Within DFT (r2SCAN), the (110) surface of SnPo (F-43m) (10.2 Å film) is found to have an electron affinity of 4.21 eV. the Au₄Cu(101) surface (I4/mmm) (film thickness 11.3 Å) was studied in rev-vdW-DF2, where its density of states within about 0.2 eV of the Fermi level equals 0.302 states/eV per atom. Within OFR2, neutral antisite Sc on the Al sublattice (Sc_Al) (site 2 of 2) in Al₂GaN₆Sc₃ (Pm) (relative to the pure elements, supercell of 24 atoms) is found to have a formation energy of -1.58 eV. the AgNiZn₄(100) surface (C2/m) (film thickness 12.9 Å) was studied in r²SCAN+rVV10, where its work function equals 3.77 eV. A Sb atom occupying a Pt lattice site (Sb_Pt) in fluorite-type Al₂Pt (on 1 of 16 sublattice sites) was studied in hybrid DFT (HSE06), where its density of states within about 0.4 eV of the Fermi level equals 0.311 states/eV per atom. Within DFT (r2SCAN), neutral antisite La on the K sublattice (La_K) in Fe₂KLaO₆ (P4/mmm) (40-site supercell) is found to have a density of states within about 0.4 eV of the Fermi level of 0.228 states/eV per atom, a spin polarisation near the Fermi level of -5.83 % and a largest spin moment on one atom of 3.411 μB. Within DFT-PBEsol, Ga2BP3 (P3m1) is found to have a formation energy of -0.20 eV per atom. the Po₂Rb₃Se₂Ta(110) surface (Fmm2) (film thickness 8.5 Å) was studied in hybrid DFT (HSE06), where its calculated band gap equals 2.40 eV.